crystal, system, theory, remark, result
H in an interfacial interstitial site of the Si0.5Ge0.5/Ge(001) heterostructure, areal density 1.55 × 10¹⁴ cm⁻², DFT-HSE06, the alloy is an ordered stand-in, interface segregation energy E_seg with respect to bulk Ge -0.14 eV; dopant energy at the interface relative to that in bulk Si0.5Ge0.5 0.03 eV; partitioning energy (bulk Si0.5Ge0.5 minus bulk Ge) -0.18 eV
tellurium replacing silicon at the interface between TiN(001) and Si(001), areal density 0.67 × 10¹⁴ cm⁻², DFT-r2SCAN, the reference site may not be converged; an idealized interface; this method failed its lab check, interface segregation energy E_seg with respect to bulk Si -2.61 eV
SiO2 layer on 4H-SiC(0001) with Si replaced by Sb at the interface, areal density 1.74 × 10¹⁴ cm⁻², DFT-HSE06, an idealized interface; this method failed its lab check, interface segregation energy relative to bulk 4H-SiC -0.96 eV
SiO2 layer on 4H-SiC(0001) with Si replaced by Ge at the interface, areal density 0.58 × 10¹⁴ cm⁻², DFT-r2SCAN, an idealized interface; this method failed its lab check, interface segregation energy relative to bulk 4H-SiC -0.12 eV; upward shift of the SiO2 band edges relative to those of SiC caused by the dopant 0.00 eV
Sb replacing As at the interface between In0.25Ga0.75As and the GaAs(001) substrate, areal density 0.78 × 10¹⁴ cm⁻², DFT-r2SCAN, -, dopant energy at the interface relative to that in bulk GaAs 0.00 eV; dopant energy at the interface relative to that in bulk In0.25Ga0.75As -0.04 eV; change in the band offsets of In0.25Ga0.75As relative to GaAs 0.00 eV
Sb substituting for Ge or Si at the Si/Si0.75Ge0.25(001) interface, areal density 0.83 × 10¹⁴ cm⁻², DFT-r2SCAN, the alloy is an ordered stand-in, dopant energy at the interface relative to that in bulk Si0.75Ge0.25 0.00 eV; interface segregation energy E_seg with respect to bulk Si 0.02 eV
Zn in place of Ga at the interface of Pd(001) on GaN(0001), 1.42×10¹⁴ per cm², DFT-r2SCAN, the reference site may not be converged; a lone dopant may differ; an idealized interface; this method failed its lab check on Si and Ge, dopant energy at the interface relative to that in bulk GaN -1.00 eV
O replacing As at the interface between Al0.5Ga0.5As and the GaAs(001) substrate, areal density 0.78 × 10¹⁴ cm⁻², DFT-r2SCAN, -, dopant energy at the interface relative to that in bulk GaAs -1.05 eV; dopant energy at the interface relative to that in bulk Al0.5Ga0.5As -0.01 eV
Cl interstitial at the interface between the Ge layer and the underlying Si0.25Ge0.75(001), areal density 0.79 × 10¹⁴ cm⁻², DFT-r2SCAN, another sort of site lies lower; the alloy is an ordered stand-in, dopant energy at the interface relative to that in bulk Si0.25Ge0.75 0.09 eV; interface segregation energy E_seg with respect to bulk Ge -0.18 eV
Li as an interstitial at the interface of Ge on Si(111), 1.95×10¹⁴ per cm², DFT-r2SCAN, -, interface segregation energy E_seg with respect to bulk Si 0.05 eV; interface segregation energy E_seg with respect to bulk Ge -0.10 eV; solute energy difference (germanium interior minus silicon interior) 0.15 eV
"interfacial aluminum impurity on silicon lattice sites, epitaxial CoSi2(111) on Si(111), type B", areal density 1.95 × 10¹⁴ cm⁻², DFT-r2SCAN, the contact is strongly strained; an idealized interface; this method failed its lab check, interface segregation energy E_seg with respect to bulk Si -1.44 eV; dopant energy at the interface relative to that in bulk CoSi2 -0.45 eV; partitioning energy (bulk CoSi2 minus bulk Si) -0.99 eV
Ir impurity at the Ni site of the NiSi(001)/Si(001) heterointerface, areal density 1.12 × 10¹⁴ cm⁻², DFT-r2SCAN, the contact is strongly strained; an idealized interface; this method failed its lab check, dopant energy at the interface relative to that in bulk NiSi -0.09 eV